Calculated properties

Formula & Symmetry & Functional & Density of electronic states at ε$_F$ [per eV per atom] \\
\hline
Sr4CrRe2O12 & R-3m & r2SCAN+U & 0.20 \\